DFT results

Formula & Symmetry & System & Theory & Remark & Result \\
\hline
BaSnNb2O8 & C2/m & - & r²SCAN shifted to the HSE06 gap & - & refractive index (589 nm, nearly ⊥ bc plane) 1.82; refractive index n along [010] at λ = 589 nm 1.83; RI at 589 nm (4° from the c axis) 1.90 \\
AcBiPa2O8 & Pmmm & - & DFT-r2SCAN & - & electron occupation of the 2p subshell per oxygen atom 4.7; O 2p-band center vs. VBM (occupied states) -2.58 eV \\
Bi5Nb2O12 & C2/m & - & r²SCAN shifted to the HSE06 gap & - & long-wavelength index of refraction 2.56; high-frequency dielectric constant ε∞ 6.54; refractive index at 589 nm 2.40; birefringence in the long-wavelength limit 0.109; birefringence Δn at 589 nm 1.069; energy at which direct absorption first reaches 1 per micrometre 1.75 eV \\
Sr2Pd6AuGe & C2/m & - & DFT-r2SCAN & - & g(EF) 0.35 per eV per atom \\
YPt4Ag & F-43m & - & DFT-r2SCAN & - & ε″ (interband, 0.5 eV) 44; ε″ (interband, 0.75 eV) 41; ε″ (interband, 1 eV) 43; ε″ (interband, 1.25 eV) 38; ε″ (interband, 1.5 eV) 29; ε″ (interband, 2 eV) 19 \\
Ag2BiO3 & Pnna & - & DFT-r2SCAN & - & Ag 4d contribution to N(EF) in states per eV per Ag atom 0.014; Bi 6s contribution to N(EF) in states per eV per Bi atom 0.070; Bi 6p contribution to N(EF) in states per eV per Bi atom 0.013; O 2p contribution to N(EF) in states per eV per O atom 0.067 \\
CaLaPd4Si4 & P4/mmm & - & DFT-r2SCAN & - & dNN(Si–Si) 2.40 Å; nearest-neighbour Pd–Si distance 2.45 Å; nearest-neighbour Ca–Pd distance 3.22 Å; nearest-neighbour La–Si distance 3.24 Å \\
Rb2LiVCl6 & C2/m & - & DFT-HSE06 & - & calculated smallest direct gap 2.93 eV \\
La2Zn & C2/m & - & DFT-r2SCAN & - & reflectance at 450 nm 71 %; reflectance at 550 nm 73 %; reflectance at 633 nm 69 %; reflectance at 650 nm 69 % \\
Ta3Rh4Pd & Pmma & - & DFT-r2SCAN & - & mean ε2 over 800–2500 nm (interband only, no Drude term) 60 \\
LaYSc2 & Amm2 & - & DFT-r2SCAN & - & average QTAIM charge of La 0.08 e; average QTAIM charge of Sc -0.24 e \\
La2RhGe3 & P6/mmm & - & DFT-r2SCAN & - & electron occupation of the 5d subshell per lanthanum atom 2.0; La 5d-band center vs. EF (occupied states) -2.39 eV; electron occupation of the 4f subshell per lanthanum atom 0.2; La 4f-band center vs. EF (occupied states) -1.62 eV; electron occupation of the 4d subshell per rhodium atom 8.4; Rh 4d-band center vs. EF (occupied states) -2.32 eV \\
ordered La3Sn0.5Ge0.5 & P4/mmm & - & DFT-r2SCAN & - & bulk modulus under hydrostatic loading 45.7 GPa \\
Na2PtF6 & P42/mnm & - & DFT-HSE06 & - & calculated band gap 4.93 eV \\
ScTi2AlN & P4/mmm & - & DFT-r2SCAN & - & real part of the dielectric constant at a wavelength of 633 nm 9.0; imaginary part of the dielectric function at 633 nm 20 \\
Li4CrTi3S8 & Cm & - & DFT-r2SCAN & - & me* (DOS) 1.7 mₑ; effective DOS Nc (T = 300 K) 5.8e+19 cm^-3; E(next same-spin CB) − E(lowest CB) 0.11 eV; mh 2.2 mₑ; valence-band density-of-states effective mass 3.2 mₑ; effective density of states in the valence band at 300 K 1.4e+20 cm^-3 \\
Sn6Se5S & C2/m & - & r²SCAN+rVV10 & - & nearest-neighbour Sn–S distance 2.91 Å; nearest-neighbour Sn–Se distance 2.97 Å \\
ordered LaZn2In0.5Ga1.5 & P-4m2 & - & DFT-r2SCAN & - & nearest-neighbour Zn–Ga distance 2.46 Å; nearest-neighbour Zn–In distance 2.67 Å; nearest-neighbour La–Ga distance 3.29 Å \\
TaAlB & Cmcm & - & DFT-r2SCAN & - & reflectance at 450 nm 47 %; reflectance at 550 nm 42 %; reflectance at 633 nm 39 %; reflectance at 650 nm 38 % \\
Sr2EuSe3 & P-3m1 & 151Eu Mössbauer spectrum & r²SCAN+rVV10 & - & Eu IS vs. EuF3 -11.8 mm/s; nuclear quadrupole coupling constant of europium 1.00 mm/s; Vzz(Eu) 0.79 ×10²¹ V/m²; EFG asymmetry parameter η at the Eu site 0.00 \\
C7H12O4 & P-1 & - & r²SCAN+rVV10 shifted to the HSE06 gap & - & energy at which direct absorption first reaches 1 per micrometre 5.70 eV; calculated onset–gap separation (E_onset − E_gap) 0.12 eV; energy at which direct absorption first reaches 10 per micrometre 7.35 eV; absorption coefficient at 589 nm from direct transitions 0.00 per μm; photovoltaic efficiency limit of a 0.5 μm film from direct optical transitions 0.0 % \\
Sc4MgC2S & P-6m2 & - & DFT-r2SCAN & - & volume 17.6 Å³ per atom \\
RhPtCuIn & F-43m & - & DFT-r2SCAN & - & electron occupation of the 5s subshell per indium atom 1.1; In 5s-band center vs. EF (occupied states) -6.57 eV; electron occupation of the 5p subshell per indium atom 2.2; In 5p-band center vs. EF (occupied states) -3.96 eV \\
SrRuF6 & P-1 & - & DFT-r2SCAN & Some of its fitted couplings may be false, so none of these values can be relied on & average spin moment per Ru atom including induced moments 2 μB \\
Y2Ir3PdSi4 & P-4m2 & - & DFT-r2SCAN & - & ε″ (interband, 0.5 eV) 50; ε″ (interband, 0.75 eV) 53; ε″ (interband, 1 eV) 46; ε″ (interband, 1.25 eV) 34; ε″ (interband, 1.5 eV) 23; ε″ (interband, 2 eV) 13 \\
Pu2Ti2O5S2 & I4/mmm & - & DFT-r2SCAN & - & electron occupation of the 2p subshell per oxygen atom 4.8; O 2p-band center vs. EF (occupied states) -5.32 eV; electron occupation of the 3p subshell per sulfur atom 4.5; S 3p-band center vs. EF (occupied states) -3.15 eV \\
AuSn3Te4 & R3m & - & r²SCAN+rVV10 & - & Au 5d contribution to N(EF) in states per eV per Au atom 0.24; Sn 5s contribution to N(EF) in states per eV per Sn atom 0.17; Sn 5p contribution to N(EF) in states per eV per Sn atom 0.091; Te 5s contribution to N(EF) in states per eV per Te atom 0.008; Te 5p contribution to N(EF) in states per eV per Te atom 0.44 \\
Ag7VF12 & R-3 & - & DFT-r2SCAN & - & average QTAIM charge of Ag 0.82 e; average QTAIM charge of V 2.51 e; average QTAIM charge of F -0.69 e \\
K2PuSbS4 & P2/m & - & r²SCAN+rVV10 & - & maximum spin moment within an atomic sphere 4.73 μB \\
ZrBr2Cl2 & P2/c & - & r²SCAN+rVV10 & - & ΔE(VB1–VB2) 0.14 eV \\
Sr2Rh2As & C2/c & - & DFT-r2SCAN & - & ε″ (interband, 3 eV) 9.9; ε″ (interband, 5 eV) 4.8 \\
Hf2Ta3Ru & P63/mmc & - & DFT-r2SCAN & - & nearest-neighbour Ta–Ru distance 2.66 Å; nearest-neighbour Hf–Ta distance 3.07 Å \\